Calculated properties

1. Ge7Si25 (P1, triclinic): r2SCAN + spin-orbit coupling (remark: The undoped crystal's own electrons and holes change the coefficient by 10 μV/K or more up to 10¹⁸ per cm³ at 600 K and up to 10¹⁹ at 900 K, and the second set's often at heavier doping and lower temperature too. Those values hang on the gap, and on giving electrons and holes the same relaxation time. r2SCAN usually makes a gap too narrow. HSE06 gives these bands a gap of 1.03 eV) equilibrium electron-hole pair density of the undoped crystal at 600 K 8.7e+16 cm⁻³, equilibrium electron-hole pair density of the undoped crystal at 900 K 1.6e+18 cm⁻³